Mg2NbPd3 in P4/mmm, +2% biaxial strain in the (100) plane
functional: DFT (PBEsol)
remark: without LO-TO splitting
highest zone-center phonon: 274 cm-1